Simulation summary

According to rev-vdW-DF2//r2SCAN+rVV10, methoxo(methyl)bis(methylcyclopentadienyl)hafnium adsorbed on a full inhibitor layer of aniline (bound by aniline → C6H6N* + ½ H2; 1.9 per nm²) on bare Ru(0001) surface (cell footprint 1.57 nm²) (remark: not checked against measurements) has an adsorption energy for molecular (undissociated) adsorption, negative if favourable of -0.90 eV.
At the harmonic transition-state theory on r2SCAN+rVV10//rev-vdW-DF2 level, the reaction Ir(CH$_{2}$CHCHCH$_{2}$)* + O* → Ir* + CH$_{2}$CHCH(CH$_{2}$)O* on Ir(111) (remark: the same calculation in rev-vdW-DF2 missed its lab check on barriers; the saddle is only one stage's, and another may be higher; a much lower path may exist; DFT didn't follow the whole path) shows a log10 of the forward rate coefficient in s⁻¹ per surface site at 200 °C, for unit coverages of the reactants of -9.8, a log10 of the forward rate coefficient in s⁻¹ per surface site at 300 °C, for unit coverages of the reactants of -5.9, a log10 of the forward rate coefficient in s⁻¹ per surface site at 400 °C, for unit coverages of the reactants of -3.2 and a lg(k$_{rev}$/s⁻¹) at 300 °C, site-normalised, unit coverages of 3.7.
At the DFT-LDA level, wurtzite Al$_{0.67}$Sc$_{0.33}$N with Ca on 2.08% of the cation sites and O on 2.08% of the anion sites (fully relaxed, one Al$_{31}$Sc$_{16}$CaN$_{47}$O SQS, uniform switching through the layered hexagonal (P6_3/mmc) structure) (remark: not checked against measurements) shows a ΔE$_{sw}$ (switching barrier) of 51.0 meV per formula unit, a ΔE between final and initial polarization states, E$_{final}$ − E$_{initial}$, with dopants kept on their original sites of 6.7 meV per formula unit and a c-axis spontaneous polarization, half the polarization change on switching of 104.7 μC/cm².
At the CCSD(T)//PBE0-D3(BJ) level, the gas-phase reaction Al(iBu)3 → AlH(iBu)2 + Me2C=CH2 (remark: not checked against measurements) shows a ΔH(298 K) of reaction of 103.5 kJ mol⁻¹.
According to ωB97M-V//r2SCAN+rVV10, the reaction O-WF5* + AlHMe2 → O-WHF4* + AlMe2F (ligand swap with a co-reactant; following O-H* + WF6 → O-WF5* + HF; the grafted W is bonded to one O of the surface) on silanol-terminated SiO$_{2}$(101) in the α-cristobalite structure, α$_{OH}$ = 4.9 OH/nm² (single silanols only) (cell cross-section 1.63 nm² parallel to the surface) (remark: not checked against measurements) has a ΔE$_{ads}$ before reaction (negative if bound) of -1.31 eV, an energy of reaction between isolated reactants and isolated products of -0.44 eV, a reaction energy at the most stable site found, from separated reactants to separated products of -0.57 eV, an E(adsorbed products) − E(separated reactants), before desorption of -2.03 eV and a desorption energy of the gas-phase product of 1.59 eV.
According to HSE06 on r2SCAN geometries, an O atom (bonded to 2 In and 1 Ga; to 3 In and 1 Ga without the defect; 3.78 Å from the defect) at interstitial H (charge -1; as a hydroxyl; nearest metals Ga at 2.4 Å, In at 2.6 Å, In at 2.7 Å, Ga at 2.8 Å and Ga at 2.9 Å) in amorphous indium gallium oxide with an atomic In:Ga ratio of 1:1 (remark: such values missed their lab check; a learned potential made the glass; the structure isn't a minimum in HSE06; metals trap two of the electrons, and in HSE06 such forms are almost never as stable as charge +1; includes a lasting rearrangement of the glass; the sign means little, as η is near 1) has a ¹⁷O QCC (C_Q) of -2.87 MHz.
According to RPBE, chlorine occupying aluminum sites at a Σ7 (321)/[-111] symmetrical tilt boundary in NiAl with the CsCl structure (areal solute density 1.09 atoms/nm²) (remark: not checked against measurements) has a segregation energy at the most favorable site relative to the corresponding bulk NiAl site, negative if segregating of -1.42 eV.
According to HSE06 ΔSCF on r2SCAN geometries, a vacancy of Hf next to interstitial H in monoclinic HfO2 [P21/c] (charge -3, atom: Hf with 7 O at 1.94 to 2.38 Å, 2.9 Å from the defect) (remark: such values missed their lab check, which had only other elements; the frozen core may make Hf's shifts 10 to 20% too large) has a Hf 4f core-level shift relative to the perfect crystal of -0.99 eV.